Simulation summary

We ran HSE06 on orthorhombic zirconium(IV) molybdate (space group Pmn2$_1$) (uniaxial [001] strain of -2%) and found that its calculated smallest direct gap is 4.832 eV.

We ran HISS on CuAl2-type In$_2$Cu (remark: without LO-TO splitting) and found that its top optical phonon is 174 cm⁻¹.

When BaMgBiBr (space group R-3m) is calculated with r2SCAN+SOC (remark: doubtful), the mean electron mass is 0.22 electron masses.

When hexagonal Ti$_3$MgN$_2$ (space group P6$_3$/mmc) is calculated with PET-MAD-S 1.6 (machine-learned potential) (remark: without LO-TO splitting), the top optical phonon is 554 cm⁻¹.

When Cu2PdZn4 (space group I4/mmm) is calculated with HSE06, the volume is 15.0 Å³ per atom.

When orthorhombic yttrium orthoniobate (space group Cmc2$_1$) (constrained to the LaNbO$_4$ lattice) is calculated with PBEsol (remark: without LO-TO splitting), the top optical phonon is 831 cm⁻¹. Experiment gives unstrained YNbO4 (M fergusonite (monoclinic), C2/c) a highest zone-centre phonon of 832 cm⁻¹ (Raman-active modes only, Raman spectroscopy).

When rhombohedral ZrTiCSe (space group R3m) is calculated with PBEsol, the elastic Debye temperature is 587.1 K.

When monoclinic plumbic chloride (space group C2/c) (at 3 gigapascals) is calculated with N12, the calculated smallest direct gap is 1.436 eV.